First-principles data

Task: estimate the a calculation of effective masses (r2SCAN on HSE06's structure, without spin-orbit coupling) result for cubic K₄TiO₄ (P4̄3m).
Answer: mean hole effective mass mh* 29.69 mₑ, electron DOS mass 0.61 mₑ, electron effective mass in the lightest direction 0.62 mₑ, maximum directional electron effective mass 0.62 mₑ, energy separation to the next conduction band at the CBM 1.02 eV and density of states effective mass of holes mdh 32.82 mₑ

Q: What does r²SCAN give for triclinic NaBaLuF₆ (P1)?
A: The net magnetization is 0.00 μB per atom.